## monoclinic Sn3Ge2SiN8 in Pm, No. 6
r2SCAN results
cell parameter a: 8.345 Å
lattice parameter b: 3.210 Å
c: 8.355 Å

## alpha-Sn in Fd-3m, (111) surface, 11.3 Å film, hydrogen-capped
PBEsol results
slab thickness between the outermost non-H nuclei: 8.357 Å
shortest distance between non-H atoms: 2.814 Å